Simulation summary

| crystal | symmetry | system | method | bulk elastic modulus [GPa] |
|---|---|---|---|---|
| LaScCu2O4 | P-3m1 | - | DFT-PBEsol | 120 |
| Mg6ZrO8 | Fm-3m | - | MACE-MPA-0 (machine-learned potential) | 126 |
| ZrIr2Pt | P4/mmm | - | DFT-HSE06 | 287 |
| Mo3S5Te | Cm | - | r2SCAN+D3(BJ) | 52 |
| Hf5Pt3 | P-4m2 | - | DFT-HSE06 | 166 |
| HfScPdAu3 | Imm2 | - | PET-OMat-S (machine-learned potential) | 137 |
| PtPd5 | Cmmm | - | SevenNet-l3i5 (machine-learned potential) | 184 |
| TeSeO6 | R32 | 2:2 superlattice | PET-MAD-S 1.6 (machine-learned potential) | 132 |
| Ra4AsP3H4 | R3m | - | DFT-PBEsol | 32 |
| K3AgC4N4 | R3c | - | DFT-PBEsol | 14 |
| MgScTa | I4mm | - | DFT-PBEsol | 76 |
| Ga6N5As | P31m | - | SevenNet-0+D3(BJ) (machine-learned potential) | 113 |